Computed values

| Compound | Space group | Case | Method | Result |
|---|---|---|---|---|
| CaGa2Sb2 | R-3m, no. 166 | (11-20) surface plane, film 8.7 angstroms in thickness | DFT (PBE) | mean distance to the closest neighbouring atom 2.708 Å; distance between the top and bottom atomic planes of the slab 7.067 Å; shortest interatomic contact 2.482 Å |
| GeBi2Te4 | R3m, no. 160 | freestanding sheet, 1-layer-thick film | rVV10 | mean distance to the closest neighbouring atom 3.064 Å; distance between the outermost atomic planes 11.52 Å; unit cell dimension a 4.373 Å |
| PtAu | R-3m, no. 166 | point defect V_Pt^{×}, Au-rich case, periodic cell with 32 atoms | r2SCAN meta-GGA | defect formation energy 1.28 eV |
| calcite-type InBO3 | - | point defect V_O^{×}, 40-atom host supercell | DFT (PBE) | average outward relaxation of the first-neighbor shell around the defect -0.069 Å; largest displacement magnitude among host-lattice atoms 0.444 Å |